wurtzite GaN (space group P63mc), Li on Ga's site next to Sc on Ga's site, charge -1, spin 1/2, about C1 symmetry, nucleus: Ga with 4 N at 1.93 to 1.95 Å, 1.94 Å from the atom with the most spin, the lower in isotropic coupling's size of 2 such by DD-PBE0 on HSE06 geometries → e²qQ/h for ⁶⁹Ga 13.4 MHz, net spin within the atom's Voronoi cell -0.005 electrons